DFT results

- free-standing (111) slab of polar orthorhombic (Pca21) HfO2 with 6 cation layers, polar axis c, with 1 × (OH⁻ added on the positive face and H⁺ added on the negative face), doped with 2 N for O and 1 O vacancy per 45 Å² cell, dopants in the outermost cation layer at the polarization's negative face: PBEsol on r²SCAN+rVV10 geometries (remark: not checked against measurements; includes a lasting rearrangement of the host; sensitive to the arrangement of H) ΔE_vac(doped) − ΔE_vac(undoped) with ΔE_vac taken as positive minus negative polar face -0.31 eV